DFT results

Crystal; Space group; Case; Method; Calculated smallest direct gap [eV]
Sc5GaN6 (scandium gallium nitride); No. 12; (010) slab, thickness t = 9.4 Å; HSEsol; 2.152